formula	space group	system	method	density of states within about 0.2 eV of the Fermi level [states/eV per atom]
LuSnO	P4/nmm	on the lattice of GdSnO	r2SCAN	0.186